DFT results

crystal, space group, method, result
KYVCl6, P-31c, r2SCAN + SOC, anisotropy constant K -0.0011 MJ/m³; magnetocrystalline anisotropy energy -0.0017 meV per magnetic atom; net spin magnetization 0.14 T
monoclinic Co₂Ti₅, C2/c, r2SCAN meta-GGA, wavelength at the reflectance minimum 550 nm; reflectance at the dip 53 %